Calculations on a neutral Ga vacancy (VGa) (5-fold site) in Ga12FeY4 [Im-3m] (cell size N_atoms = 34) with r2SCAN yield a largest host-atom relaxation distance of 0.102 Å.
Calculations on a neutral B interstitial in HfPt9Zn2 [P4/mmm] (24-atom cell) with r2SCAN yield a largest host-atom relaxation distance of 0.121 Å.